F4 Fe1 Li1 (#88)
functional: r2SCAN+U
maximum local magnetic moment: 4.04 Bohr magnetons
saturation magnetization: 0.00 T
energy by which FM order is favored over the best competing order: -31.8 meV per magnetic atom